Calculated properties

When Sn(NMe2)4 adsorbed on bare Mo(110) (coverage 0.89 per nm², intact) is calculated with rev-vdW-DF2 (remark: the same calculation in r2SCAN+rVV10 missed its lab check; at best metastable, as a reacted form is lower in r2SCAN+rVV10), the binding energy to the surface (negative if bound) is -3.35 eV.

When the reaction [C6H5S]* + Ru(tmm)(CO)3 → [C6H5S]Ru(tmm)(CO)2* + CO (Ru(tmm)(CO)3 = tricarbonyl(trimethylenemethane)ruthenium) at a full inhibitor layer of benzenethiol (bound by PhSH + NH2* → C6H5S* + NH3; 3.4 per nm²), less one molecule per cell, on amorphous Si3N4 with 4.3 NH2 and 4.3 NH per nm² (1.16 nm² cell) is calculated with ωB97M-V//r2SCAN+rVV10 (remark: not checked against measurements; its edge-sharing tetrahedra may be unusually reactive; one patch of a glass that a learned potential made; the slab has a lower form), the reaction energy from the separated reactants to the adsorbed products is 1.25 eV and the reaction energy between isolated reactants and isolated products is 1.26 eV.

We ran LAK on r2SCAN geometries on a Zn atom (bonded to 4 O; 3.21 Å from the defect) at an O vacancy holding two H (charge +2; as one H on metal and a hydroxyl; the missing O was bonded to 1 In and 3 Zn; nearest metals Zn at 1.9 Å, Zn at 2.0 Å, Zn at 2.4 Å, In at 2.6 Å and Ga at 3.1 Å) in amorphous In-Ga-Zn-O (In:Ga:Zn = 1:1:4) (remark: such values missed their lab check; a learned potential made the glass; the sign means little, as η is near 1) and found that its C_Q(⁶⁷Zn) is -21.8 MHz.

We ran LC-ωPBE-D3(BJ)/SMD//B3LYP-D4 on HBr attack on a Ge(OH)₃-OSiH₃ cluster representing oxidized SiGe with Ge–O bond rupture in aqueous medium (3 further explicit waters, etchant at 1 mol/L, its parts already together, associative path) (remark: this method missed its lab check) and found that its free energy of the pre-reaction complex with respect to the isolated reactants at 25 °C is 18.1 kJ/mol, its ΔG(INT) vs. separated reactants (adduct, 25 °C) is 46.8 kJ/mol, its ΔG(isolated reactants → transition state 2) for cleavage of the Ge–O bond at 25 °C is 50.9 kJ/mol and its free energy of the product complex with respect to the isolated reactants at 25 °C is 26.8 kJ/mol.

We ran HSE06 on a substitutional copper impurity at the hafnium site in monoclinic HfO₂ (charge -1, spin 1, about C1 symmetry) (remark: the ground state is unsure) and found that its total copper spin population is 1.03 electrons, its total hafnium spin population is 0.00 electrons and its total oxygen spin population is 0.97 electrons.

We ran optB88-vdW//rev-vdW-DF2 on nitrogen loss from adsorbed NHN (NHN* → NH* + N*) on the Hf/N-terminated HfN(100) slab (remark: not checked against measurements; the program warned about an electronic state) and found that its ΔE_rxn (species adsorbed separately) is -0.02 eV.

When the gas-phase DI channel e⁻ + Ni(O)H → 2e⁻ + NiO⁺ + H is calculated with r2SCAN-D4//ωB97X-D3(BJ) (remark: not checked against measurements; a ground state's spin is unsure), the thermochemical onset at 0 K is 11.33 eV.

We ran rev-vdW-DF2 on Al(CH₃) + H → Al + CH₄ (all species adsorbed on W(110)) and found that its Al-C bond length in the transition state (breaking bond) is 2.14 Å, its dTS(C-H), forming bond is 1.49 Å, its absolute value of the transition-state imaginary frequency, frozen slab is 1389 1/cm, its net charge on the adsorbate at the saddle point (Bader partitioning) is 0.60 e and its zero-point energy correction to the forward activation energy is -0.04 eV.

When a single Cu adatom on 1.5% biaxially tensile-strained Rh(111) is calculated with RPBE (remark: not checked against measurements), the lowest-barrier direction's hop activation energy is 0.103 eV.

We ran r2SCAN+rVV10 on the BH₃ adsorption complex on fully NH-terminated TiN(111), the NH sitting in the following N layer positions (coverage 1.08 per nm², intact) (remark: an idealized termination; a bond of the surface opens) and found that its d_min(B_ads-N_surf) is 1.56 Å and its largest change in boron-hydrogen bond length on adsorption is 0.053 Å.

We ran PBEsol on SiO₂ (No. 152) (α-quartz structure, in shear on (0001) along [-12-10], other stresses relaxed) (remark: not checked against measurements; the structure may change to another form before the highest stress; the functionals may not fail in the same way; the indices depend on the axes' setting, which may be turned 180° about c from the usual one; in r2SCAN an instability sets in before the peak) and found that its engineering shear strain at peak shear stress is 24.5 %.

We ran transition-state theory on rev-vdW-DF2//r2SCAN+rVV10 on tetrakis(ethylmethylamido)hafnium adsorbed on a full inhibitor layer of acetylacetone (enol) (bound by Hacac → C5H7O2* + ½ H2; 2.5 per nm²) on bare ruthenium(0001) (1.57 nm² cell) (remark: not checked against measurements; with estimated vibrations) and found that its Ea(molecular desorption, 250 °C) in the Arrhenius rate law is 0.88 eV, its base-10 logarithm of the rate constant for desorption of the intact molecule in s⁻¹ at 150 °C is 9.9 and its base-10 logarithm of the rate constant for desorption of the intact molecule in s⁻¹ at 250 °C is 12.0.

We ran r2SCAN on (110) cleavage of C (No. 227) (cut between atomic planes 1.26 Å apart) and found that its broken-bond density is 22.3 per nm² and its P-wave modulus perpendicular to the plane is 1209 GPa.

We ran HSE06 on r2SCAN+rVV10 geometries on AlN in the flat-layer P6_3/mmc-type hexagonal structure (planarity imposed), with Ca on 4.17% and Si on 4.17% of cation sites (stress-free, one quasi-random Al44Ca2Si2N48 cell) (remark: not checked against measurements) and found that its valence-band-edge shift from the wurtzite phase, referenced to the anions is 0.76 eV and its lowest unoccupied level relative to that of the wurtzite phase, aligned at the anions is 0.15 eV.

When the gas-phase reaction Al(MeCp)3 → Al(MeCp)2 + MeCp is calculated with ωB97M-V//PBE0-D3(BJ) (remark: not checked against measurements), the bond dissociation enthalpy (BDE) at 298 K is 268.0 kJ/mol, the free energy change ΔG for the reaction at 298 K, 1 bar is 205 kJ/mol, the free energy change ΔG for the reaction at 500 K, 1 bar is 161 kJ/mol and the free energy change ΔG for the reaction at 700 K, 1 bar is 116 kJ/mol.

We ran optB88-vdW//rev-vdW-DF2 on the reaction CH3CH* → CH3C* + H* on Pt(111) (remark: the same calculation in rev-vdW-DF2 missed its lab check) and found that its ETS − EIS, with the adsorbed reactant as initial state is 0.26 eV.

When gaseous BMe2(PH3)⁻ (singlet, anion of: dimethyl(phosphine)boron) is calculated with ωB97X-D3(BJ), the ZPE correction is 2.741 eV.

When the complex formed by a substitutional hafnium impurity at the indium site and a gallium monovacancy in InGaZnO₄ (No. 10) (Ga and Zn ordered in rows, charge -1, spin 1/2, on the In site with 6 O at a mean 2.19 Å, about C1 symmetry, nucleus: Zn with 4 O at 1.95 to 2.00 Å, 1.96 Å from the atom with the most spin, the higher in isotropic coupling's size of 2 such) is calculated with r2SCAN on HSE06 geometries (remark: the sign means little, as η is near 1), the ⁶⁷Zn quadrupolar coupling constant CQ is 9.51 MHz.

When Ta₆Ga₅ (No. 194) (r2SCAN structure) is calculated with HSE06 + Boltzmann transport with a constant mean free path (remark: not checked against measurements), the [ρ(B) − ρ(0)]/ρ(0) (orbital, B ⊥ J, mean of three axes, Bλ = 100 T nm) is 2.4 %, the [ρ(B) − ρ(0)]/ρ(0) (orbital, B ⊥ J, mean of three axes, Bλ = 1000 T nm) is 57 %, the orbital Δρ∥/ρ0 averaged over three axes at Bℓ = 100 T·nm is 1.4 % and the orbital Δρ∥/ρ0 averaged over three axes at Bℓ = 1000 T·nm is 23 %.

When the aqueous reaction H3PO4 + Zn(OH)(OSn(OH)3)(H2O)2 → Zn(OH)(OP(O)(OH)2)(H2O)2 + Sn(OH)4 (undissociated molecules at 1 mol/L in pure water, no explicit solvent) is calculated with LC-ωPBE-D3(BJ)/SMD//B3LYP-D4 (remark: checked against only a few measurements), the ΔG_rxn at 25 °C is -78.6 kJ/mol.

We ran rev-vdW-DF2//r2SCAN+rVV10 on the etch step (*Si)2Si(OH)2 + H2O(g) + NH3(g) → (*Si)Si(OH)3 + *SiH + NH3(g) (H2O breaking the Si-Si back bond, with NH3 as the proton's relay; once the site has reacted with 1 H2O) on Si(100)-(2×1), with one H on each dimer atom (1.18 nm² cell) (remark: not checked against measurements) and found that its co-adsorption energy of both molecules before reaction (negative if bound) is -1.01 eV, its ΔE (separated reactants → separated products) is -0.68 eV, its reaction energy from the separated reactants to the separated products, at the best site found is -0.77 eV, its energy of the adsorbed products relative to the separated reactants, before desorption is -1.21 eV and its energy to desorb the gaseous product is 0.53 eV.

When Ru on Al's site in alpha-Al2O3 (R-3c) (net spin 3 μB at charge +2 and 2 μB at charge +1) is calculated with DD-r2SCAN (remark: such values missed their lab check), the free-to-bound emission linewidth at 0 K (electron capture in charge state +2) is 0.73 eV and the FWHM at 0 K of the luminescence from hole capture by a centre of charge +1 is 0.72 eV.

When the gas-phase dissociative ionization e⁻ + Me2C=CH2 → CH3C(CH2)2⁺ + H + 2 e⁻ (parent molecule: isobutene) is calculated with PBE0-D3(BJ)//ωB97X-D3(BJ), the thermochemical onset at 0 K is 11.54 eV.

We ran r2SCAN on W on Ge's site in diamond-cubic Ge (Fd-3m) (remark: this charge state isn't settled) and found that its Bader charge of the W atom in charge state -1 is 0.47 e.